First-principles data

Calculations on Lu on Hf's site next to Sn on Hf's site in monoclinic HfO2 (P21/c) (charge -1, atom: Lu with 7 O at 2.15 to 2.35 Å, part of the defect) with PBEsol ΔSCF on r2SCAN geometries (remark: such values missed their lab check, which had only other elements) yield a Lu 4d BE shift referenced to the lutetium-on-hafnium defect with charge -1 of 0.07 eV.